Calculations on La on Hf's site in amorphous Hf41Si11N48 (mean over sites) with RPBE on r²SCAN geometries (remark: not checked against measurements; a learned potential made the glass; sites were chosen for an easy hop of the host's atom) yield a binding energy to a neighbouring Hf vacancy (positive if they attract) of 0.47 eV.
Calculations on amorphous Hf41Si11N48 with one Hf atom replaced by Ga (averaged over sites) with PBEsol on r²SCAN geometries (remark: not checked against measurements; a learned potential made the glass; some hops differ from the host atom's; only 1 site gave a value; sites were chosen for an easy hop of the host's atom) yield a binding energy to a neighbouring Hf vacancy (positive if they attract) of -0.13 eV and an activation energy of the vacancy hop relative to Hf's own (barrier difference less binding) of -0.89 eV.